DFT results

At the r²SCAN+D3(BJ) level, a sheet of ZrNbTe4 (C2/m) (1 layer) shows a cleaving energy of 0.44 J/m^2.